Simulation summary

Pd3Pt3BeSb2 [P-62m, hexagonal], (10-10) slab, slab: large
functional: the study of adsorption in BEEF-vdW (on RPBE's structures)
standard deviation of the oxygen adsorption energy over the BEEF-vdW ensemble: 0.24 eV
BEEF-vdW ensemble standard deviation of the OH adsorption energy: 0.19 eV
σ_BEEF-vdW(ΔE_ads(O) − ΔE_ads(OH)): 0.12 eV